{"formula": "electron-induced dipolar dissociation (DD) of an isolated CrS molecule into Cr⁺ and S⁻", "xc": "CCSD(T)//ωB97X-D3(BJ)", "remark": "not checked against measurements", "thermodynamic threshold energy at 0 K [eV]": 7.92}
{"formula": "fluorinated β-Ga₂O₃ (010) surface with an F coverage of 11.6 nm⁻²", "case": "reaction Ga* + F* + H2O(g) → Ga(OH)* + HF(g) at a top Ga atom (originally bonded to 3 F and 2 O), surface unit cell of 1.37 nm²", "xc": "ωB97M-V//r2SCAN+rVV10", "remark": "not checked against measurements; the surface is metastable, as it has a lower form", "ΔE of ligand uptake [eV]": -0.10}
{"formula": "InGaZnO₄ in a low-density amorphous state at 5.53 g/cm³", "case": "In atom (neighbours O at 2.10, 2.12, 2.14, 2.22, 2.36 and 2.46 Å; nearest metal Zn at 3.07 Å; 3.0 Å from the defect) at an O vacancy (charge +2; the missing O was bonded to 2 In and 1 Ga; nearest metals In at 2.5 Å, Ga at 3.0 Å, In at 3.0 Å, Zn at 3.1 Å and In at 3.3 Å)", "xc": "r2SCAN", "remark": "such values missed their lab check, which had only other elements; a learned potential made the glass", "¹¹⁵In nuclear quadrupole coupling constant (C_Q) [MHz]": 288, "quadrupole asymmetry parameter η": 0.07}
{"formula": "4H-SiC", "case": "P-vacancy pair (P_C–Va_C), 4H polytype, charge +2, spin 1/2, on the quasi-cubic site of C and the quasi-cubic site of C, about C1 symmetry, nucleus: Si with 3 C at 1.83 to 1.87 Å, with the most spin", "xc": "r2SCAN on HSE06 geometries", "spin-up minus spin-down electron count in the atom's Voronoi cell [electrons]": 0.207}
{"formula": "monoclinic ZrO₂", "case": "Ge-vacancy pair (Ge_Zr–Va_Zr), in the energetically most favorable arrangement on its migration route", "xc": "HSE06", "remark": "a rival form or path lies close; not checked against measurements", "trace of the relaxation volume tensor for q = -4, E_F at the VBM [Å^3]": 9.5, "relaxation volume at charge -4, Fermi level at the bottom of the conduction band [Å^3]": 11.8}
{"formula": "zinc-blende ZnSe", "sg": "F-43m", "case": "As on Zn's site, with the pure elements as reservoirs", "xc": "r2SCAN with HSE06 band edges", "remark": "not checked against measurements", "formation energy with the Fermi level at midgap [eV]": 2.99, "ground-state defect charge for E_F − E_V = E_g/2 [e]": 1}
{"formula": "short-circuited Ir(110)/wurtzite AlN(0001)/Ir(110) capacitor", "case": "8 cation layers thick, fcc Ir strained to match the film, abrupt interfaces, single domain, layers numbered along the polarization direction", "xc": "r2SCAN+rVV10", "remark": "not checked against measurements", "LDOS at E_F (cation plane 7) [per eV per cation]": 0.0085, "LDOS at E_F (cation plane 8) [per eV per cation]": 0.015}
{"formula": "C", "sg": "Fd-3m", "case": "interstitial Zn atom, charge state 0, 1×10²⁰ defects per cm³", "xc": "r2SCAN + T-matrix and Boltzmann transport", "remark": "this method missed its lab check", "lattice thermal conductivity reduction at 300 K [%]": 82, "extra thermal resistivity at T = 300 K [m K/kW]": 1.9}
{"formula": "t-ZrO₂:Sc (P42/nmc) with 6.25% Sc on the cation sublattice and 1.56% charge-compensating V_O on the O sublattice", "case": "in-plane cell vectors of the polar phase's (111) plane scaled by -3% biaxial strain, own orientation of lowest energy, one special quasi-random Zr₃₀Sc₂O₆₃ cell", "xc": "r2SCAN+rVV10", "remark": "the tetragonal cell is distorted, and is tetragonal only on average", "mean Z* of Sc [e]": 3.99, "mean Z* of Zr [e]": 5.28, "mean Z* of O [e]": -2.64}
{"formula": "3C-SiC (space group F-43m) doped with 1.8×10²¹ cm⁻³ Ge occupying 3.7% of the Si sites", "case": "neutral dopants in a periodic supercell, undoped r2SCAN lattice parameters, without SOC", "xc": "LAK on r2SCAN geometries", "remark": "not checked against measurements", "number of itinerant carriers in the host bands per dopant": 0.00}
{"formula": "amorphous SiO₂ containing one OH for every six silicon atoms (simulated as Si₃₆O₇₅H₆)", "case": "one H2O molecule, closest guest–host pair H···O at 2.34 Å, in one cell's bottleneck centred 2.34 Å from the nearest atom of the glass without the guest", "xc": "r2SCAN on r2SCAN+rVV10 geometries", "remark": "not checked against measurements; the glass is a bond-switching model; a lower path may be missing", "energy barrier for permeation from the gas phase to the highest saddle point on the most favourable path through the glass [eV]": -0.06, "activation energy for diffusion, from the most stable site to the top of the easiest path through the glass [eV]": 0.56}
{"formula": "bare Al(111)", "case": "Hf atom (in C6H18HfN3; bonded to 3 N, and to 3 Al of the surface) of the adsorbed product of the step Hf(NMe2)4 → Hf(NMe2)3* + NMe2*, coverage 0.91 per nm²", "xc": "r2SCAN on r2SCAN+rVV10 geometries", "remark": "the product may have lower forms", "ground-state Bader charge of Hf [e]": 1.94, "Hf Bader charge (core-hole state, incl. hole charge) [e]": 1.38, "extra electrons in the adsorbate's Bader volumes with the core hole relative to the ground state (overestimate of charge transfer)": 1.33}
{"formula": "periclase (MgO)", "case": "O-site N, uncharged, spin moment 1 μ_B per defect, 1e20 defects per cm³", "xc": "PBEsol (partly with r2SCAN force constants) + T-matrix and Boltzmann transport", "remark": "the same calculation in r2SCAN missed its lab check; leaves out scattering by the defect's spin or reorientation; the change in the bonds probably reaches beyond the atoms calculated; sensitive to a small gap between the defect's levels", "lattice thermal conductivity at 300 K with defect scattering from the mass difference only [W/mK]": 54.1, "LTC at 300 K with the defect modelled solely by changes in interatomic force constants [W/mK]": 45.7}
{"formula": "Σ5 (210)[001] symmetric tilt grain boundary in bcc Nb", "xc": "PBEsol + Landauer transport", "remark": "the same calculation in r2SCAN missed its lab check", "AR [fΩ m²]": 0.502, "mean probability of electron backscattering at the interface [%]": 49.1, "Landauer conductance per unit area [×10¹⁵ S/m²]": 0.9771}
{"formula": "[Al(OH)₂(H₂O)₃]+ (solvent: water)", "case": "TBP geometry, singlet", "xc": "ωB97M-V/SMD//B3LYP-D4 with no outer waters", "HOMO eigenvalue [eV]": -10.996, "E(LUMO) (may correspond to a diffuse state) [eV]": 0.371, "solvation energy from a continuum solvent model [kJ mol⁻¹]": -383.9, "total dipole moment (COM origin) [D]": 8.69}
{"formula": "splitting of the germanium model compound GeH(GeH₃)(OH)-GeH₃ at the Ge-Ge bond by the HF₂⁻ anion in water", "case": "3 additional explicit water molecules, 1 M etchant, associative pathway, not the lowest path found", "xc": "LC-ωPBE-D3(BJ)/SMD//B3LYP-D4", "remark": "this method missed its lab check; rough, as a constrained structure stands in for a saddle; ωB97M-V's barriers for Ge and SiGe are far above those from measured etch rates", "activation free energy at 25 °C (largest rise from the reactants or any earlier minimum) [kJ mol⁻¹]": 142.9}
{"formula": "tetragonal Hf₀.₅Zr₀.₅O₂:Ge (P42/nmc, Ge at 6.25% of cations)", "case": "in-plane cell vectors of the polar phase's (111) plane scaled by -3% biaxial strain, own orientation of lowest energy, one special quasi-random Hf₁₅Zr₁₅Ge₂O₆₄ cell", "xc": "HSE06 on r2SCAN+rVV10 geometries", "remark": "the same calculation in r2SCAN+rVV10 missed its lab check; the tetragonal cell is distorted, and is tetragonal only on average", "energy relative to the antipolar Pbca film [meV per formula unit]": -55.2}
{"formula": "reaction Sc(Me-amd)Cp2(g) + 3 AlH3(N(CH3)3)(g) → Al3Sc(s) + 12/5 CpH(g) + 3 N(CH3)3(g) + 2 HCN(g) + 29/5 H2(g)", "case": "Me-amd: N,N'-dimethylacetamidinate", "xc": "ωB97M(2) with measured sublimation enthalpies and rev-vdW-DF2's formation energy of the solid", "remark": "the same calculation in ωB97M-V missed its lab check", "Δ_rH(298 K) [eV]": 6.26}
{"formula": "silicon (100)-(2×1) with a single chlorine on each dimer atom", "case": "etch step (*Si)GeCl3 → *SiCl + GeCl2(g) (GeCl2 leaving; once the site has reacted with 2 Cl2; Ge in place of the reacting Si atom), surface unit cell of 1.18 nm²", "xc": "transition-state theory on rev-vdW-DF2//r2SCAN+rVV10", "remark": "r2SCAN+rVV10 missed its lab check on barriers; includes the strain of a crowded layer", "log10 k_f (s⁻¹) at 25 °C, from an intermediate over the barrier": 8.4, "log10 k_f (s⁻¹) at 250 °C, from an intermediate over the barrier": 10.2, "log10 k_f (s⁻¹) at 600 °C, from an intermediate over the barrier": 11.3}
{"formula": "AlH(CH₃)₂I_ads → AlH(CH₃)₂_ads + I_ads on aluminum-terminated Al₃Ti(110)", "xc": "RPBE//rev-vdW-DF2", "remark": "this method puts whole depositions too far uphill; a bond is so stretched that an adsorbate may be little more than its pieces", "reaction energy at infinite separation of the adsorbed species [eV]": -0.17}
{"formula": "amorphous InGaZnO_x (In/Ga/Zn molar ratio 2/1/1)", "case": "Ga atom (neighbours O at 1.82, 1.88 and 1.88 Å; H at 1.63 Å; nearest metal Zn at 3.15 Å; 1.63 Å from the defect) at an O vacancy holding one H (charge -1; as H on metal; the missing O was bonded to 2 Ga and 1 Zn; nearest metals Ga at 1.7 Å, Ga at 1.9 Å, Zn at 2.4 Å, Ga at 2.6 Å and Ga at 3.7 Å)", "xc": "LAK on r2SCAN geometries", "remark": "such values missed their lab check; a learned potential made the glass; the structure isn't a minimum in HSE06; metals trap two of the electrons, and in HSE06 such forms are almost never as stable as charge +1", "gallium-71 quadrupolar coupling C_Q [MHz]": -13.5, "quadrupole asymmetry parameter η": 0.82}
{"formula": "Ru(0001) (one adatom)", "case": "reaction Ru(CO)2* + CO(g) → Ru(CO)3* at the added Ru atom (originally bonded to 3 Ru), surface unit cell of 1.57 nm²", "xc": "RPBE//r2SCAN+rVV10", "remark": "not checked against measurements; a state may be metastable; its electronic state is in doubt", "ΔE of ligand uptake [eV]": -1.37}
{"formula": "gaseous CH2OH", "case": "name: hydroxymethyl radical", "xc": "ωB97M-V//ωB97X-D3(BJ)", "remark": "not checked against measurements", "vertical ionisation energy (VIE) [eV]": 8.01}
{"formula": "the gas-phase dissociative electron attachment e⁻ + GeMe(SiH3) → Ge(SiH3)⁻ + CH3", "xc": "PBE0-D3(BJ)//ωB97X-D3(BJ)", "remark": "not checked against measurements", "thermodynamic threshold energy at 0 K [eV]": 0.91}
{"formula": "polar o-phase of HfO₂ (Pca2₁)", "case": "biaxial strain +1% in the (111) film plane, domain-wall-free switching along the path that swaps polar and spacer layers", "xc": "r2SCAN+rVV10", "average displacement of the anions with respect to the cations [Å]": 0.555, "path-averaged Z* per anion [e]": -1.94}
{"formula": "aqueous complexation equilibrium Cu(H₂O)₄⁺ + C₄H₁₃N₃ = Cu(C₄H₁₃N₃)(H₂O)⁺ + 3 H₂O", "case": "ligand, in any protonation state: diethylenetriamine", "xc": "ωB97M-V/SMD//B3LYP-D4 with 12 explicit outer waters plus a DLPNO-CCSD(T) correction found without them", "remark": "the same calculation in ωB97M-V/SMD missed its lab check; the method's mean absolute error on like measurements is 2.3 log units", "binding constant expressed as log10 K at 25 °C": 11.7}
{"formula": "CoSi₂(111) (bare, Si-Co-Si termination)", "case": "C atom (in CO; bonded to O, and to Co of the surface) of reacted Co(CO)3(NO) (split into C2CoNO3 (on Co and Si) and CO (on Co)), areal coverage of 0.91 per square nanometer", "xc": "PBEsol ΔSCF on r2SCAN+rVV10 geometries", "remark": "not checked against measurements; other products may be lower", "XPS chemical shift of C 1s vs. C bonded to O and Co in the free Co(CO)₃(NO) molecule, corrected by adding the adsorbate-free surface's work function [eV]": -2.60}
{"formula": "decomposition of adsorbed CH₃C to adsorbed CH₃ and adsorbed atomic carbon on the Ni(111) surface", "xc": "rev-vdW-DF2", "length of the breaking C-C bond at the TS [Å]": 2.13, "imaginary frequency of the transition state (magnitude, rigid slab) [1/cm]": 300, "q_Bader(ads) at the TS [e]": -0.49, "E_ZPE(TS) − E_ZPE(IS) [eV]": -0.07}
{"formula": "Rh thermal ALD on Rh(111) with Rh(Me-amd)(CO)₂ as precursor, O₂ as first co-reactant and H₂ as second co-reactant", "case": "doses: 10 Pa for 2 s then 100 Pa for 10 s then 100 Pa for 10 s, with 5 s purges, Me-amd: N,N'-dimethylacetamidinate", "xc": "a mean-field microkinetic model on RPBE//rev-vdW-DF2 (worse than guessing on published processes)", "remark": "this model missed its lab check; depends on steps whose barriers are unknown; the model has no sink for the precursor's carbon, so any that stays limits growth; the window has gaps", "low-temperature edge of the ALD window for temperatures scanned from 50 to 400 °C [°C]": 75}
{"formula": "clean Cu(110) surface after uptake of 5.6 Br atoms/nm²", "case": "reaction Br(g) → Br(surface), surface unit cell of 0.72 nm²", "xc": "r2SCAN+rVV10", "remark": "this method missed its lab check", "mean differential reaction energy over the range from zero to this coverage [eV]": -3.58}
{"formula": "Si-substituted rutile TiO₂ (1 Si_Ti per 8-f.u. cell)", "case": "(001) layer biaxially strained by 0%, C2/m space group", "xc": "r2SCAN+rVV10", "remark": "not checked against measurements", "effective coordination number of Si": 5.9, "max. Si displacement from ideal site [Å]": 0.00, "max. O displacement from ideal site [Å]": 0.16}
{"formula": "neutral Ca atom interacting with a neutral Pd atom in vacuum", "case": "lowest-energy electronic solution found, vs. two non-interacting atoms", "xc": "scalar-relativistic PBE0", "remark": "not checked against measurements", "interatomic potential at 0.25 Å [eV]": 9567.4, "interatomic potential at 0.3 Å [eV]": 6384.5, "interatomic potential at 0.35 Å [eV]": 4308.8, "interatomic potential at 0.4 Å [eV]": 3007.0, "interatomic potential at 0.45 Å [eV]": 2169.3, "interatomic potential at 0.5 Å [eV]": 1604.2}